K2LaNb5O15 in P4/mbm, -3.6% biaxial strain in the (001) plane
functional: GGA-PBEsol
hole mass (harmonic mean over directions): 3.337 m_e
energy relative to the unstrained cell: 39.64 meV/atom
mean in-plane stress, positive in tension: -13.62 GPa